DFT results

Crystal	Space group	Case	Method	Result
LaSn2Sb	No. 123	Cd dopant on a Sb site, 1 in 8	r2SCAN meta-GGA	a 4.719 Å; c 5.001 Å; average of the 12 shortest interatomic distances from the doping site 3.382 Å; lattice volume change on a per-atom basis -0.570 %
Co11IrPd12	No. 156	-	r2SCAN meta-GGA	a 5.347 Å; c 12.87 Å